Calculated properties

monoclinic O6Rb2Sr2U [C2/m] by DFT (r2SCAN) -> field gradient Vzz (Rb) -7.81 ×10²¹ V/m², field gradient's asymmetry (Rb) 0.26, quadrupole coupling size (Rb) 25.2 MHz, highest NQR line (Rb) 12.7 MHz, field gradient Vzz (Sr) 9.03 ×10²¹ V/m², field gradient's asymmetry (Sr) 0.13
trigonal Ag2Cs3CuF9 [P-3m1] by DFT (r2SCAN) -> magnetisation 0.046 T, spin polarisation at Fermi level 73 %
CaPa2S6 [P-31m] by r²SCAN+rVV10 shifted to the HSE06 gap -> onset of direct absorption at 1 per μm 2.94 eV, computed onset above band gap 0.18 eV, onset of direct absorption at 10 per μm 3.08 eV, direct absorption at 589 nm 0.00 per μm, efficiency of an ideal solar cell 0.5 μm thick by direct absorption 5.2 %
YSc3Hf2N6 [C2/m] by DFT (r2SCAN) -> states at the Fermi level 0.18 per eV per atom
orthorhombic NiSi2Yb [Cmcm] by DFT (r2SCAN) -> resistivity times mean free path along worst axis 20.8 ×10⁻¹⁶ Ω m²
tetragonal BLaRh2Ru [P4/mmm] by DFT (r2SCAN) -> bulk modulus 180 GPa
monoclinic AsSb2SeY4 [P2/m] by r²SCAN+rVV10 -> nearest neighbours (Y–As) 2.91 Å, nearest neighbours (Y–Se) 2.96 Å, nearest neighbours (Y–Sb) 3.02 Å
orthorhombic S2Sr3Te [Immm] by r²SCAN+rVV10 -> elastic constant (C44) 20.7 GPa, elastic constant (C55) 46.2 GPa, elastic constant (C66) 22.6 GPa